First-principles data

[WC] Ta2Nb (P-3m1, #164), (10-10) surface plane, 12.0 Å slab: work function = 4.0 eV